Computed values

HSE gives a regular Si-O bond near the interface of SiO2 on Si0.75Ge0.25(001) strained to Si (0.6 Å into the Si0.75Ge0.25 from interface 1, total charge 0, reaction: Si-O + H2O → Si-OH + H-O) (remark: one path at one site in one model; the products have a lower arrangement; not checked against measurements) an E_FS − E(site⁰) − E(H2O, gas) of 1.54 eV.